Computed values

hexagonal BaBr2 (P-62m)
functional: QSGW
computed minimum vertical band gap: 6.629 eV